Simulation summary

Y2CH2 (P-3m1), (11-20) surface, 5.4 Å film | PET-OMAD-S (machine-learned potential) | surface formation energy: 1.69 J/m2
Ga2NAs (P-4m2), neutral N interstitial (N_{i}), 32-atom cell, chemical potentials of the pure elements | PBE+D3(BJ) (remark: doubtful: it includes the strain energy of another functional's geometry) | ΔEf: 0.51 eV
CsLiSO4 (cesium lithium sulfate) (P6_3) | DFT-PBE | cell parameter a: 5.508 Å | unit-cell edge length c: 9.044 Å
Ag5CuSn2 (Pm), Pb substituting for Sn (site 1 of 2), 12.5% Pb | DFT (r2SCAN) | near-Fermi-level density of states (DOS, window half-width ≈ 0.4 eV): 0.252 states/eV per atom
WMoS4 (P-6m2), neutral W-on-Mo antisite, 24-atom cell, from the pure elements | DFT-PBEsol (remark: doubtful: it includes the strain energy of another functional's geometry) | ΔEf: 0.10 eV
NiRu3GeSi (Pmn2_1) | DFT (r2SCAN) | near-Fermi-level density of states (DOS, window half-width ≈ 0.4 eV): 0.760 states/eV per atom | Ni4GeSi–Ru4GeSi mixing energy (Pmn21 endmembers as reference): 33.33 meV/atom
GeS2 (germanium disulfide) (P4_2/nmc), 2D form, 1 layer thick | PBE+D3(BJ) | nearest-neighbor distance averaged over all atoms: 2.252 Å | geometric thickness (center to center of the outermost atoms): 2.865 Å | cell parameter a: 3.475 Å
D023 ZrAl3 (I4/mmm), Hf substituting for Zr, 25% Hf | DFT (r2SCAN) | near-Fermi-level density of states (DOS, window half-width ≈ 0.4 eV): 0.268 states/eV per atom
ZrTiGe2Si2 (C2), Al substituting for Si (10-fold site), 25% Al | DFT (r2SCAN) | near-Fermi-level density of states (DOS, window half-width ≈ 0.4 eV): 0.399 states/eV per atom
GeSc2Te4(100) slab (I-4m2), 8.9 Å thick film | DFT-PBE | IP: 4.76 eV
InGaN2 (Pmc2_1), neutral vacant Ga site (Va_{Ga}), 32-atom supercell | PBE+D3 | total magnetization of the cell: 3 μB | maximum local spin moment: 0.737 μB
SnGe3Si2N8 (Pm), neutral N interstitial (N_{i}), 28-atom supercell | DFT-PBEsol (remark: doubtful) | calculated maximum gap around the Fermi energy: 0.792 eV
SrCa3Sc2Ru2O12 (R3) | DFT-PBE (remark: doubtful) | magnetic moment per atom: 0.30 μB/atom
CaAgP(10-10) slab (P-62m), 18.3 Å thick film | SevenNet-0 (machine-learned potential) | surface formation energy: 0.78 J/m2
PbGe (F-43m), (110) surface, 13.7 Å film | PET-OMAD-S (machine-learned potential) | surface formation energy: 0.59 J/m2
MnCoPdNi (Pmm2) | revPBE | magnetic moment per atom: 1.56 μB/atom